DFT results

With AM05+U, we obtain for TiSi2O6 [C222] (C222 order with 33% unlike pairs) (remark: doubtful: it includes the strain energy of another functional's geometry) a configurational energy relative to the ordered C222 structure containing 67% unlike pairs of 16.92 meV atom⁻¹.